Al1 N1 in P63mc, ordered C-for-N substitution (1 per 8 N sites), wurtzite structure, neutral Al8N7C cell of symmetry Cm, in tension along [0001], other stresses relaxed / DFT (r2SCAN) (remark: the cell distorts with no load, and only one orientation of that was followed; past the peak, where the crystal may have given way) / true stress at 3.4% tensile strain: 6.81 GPa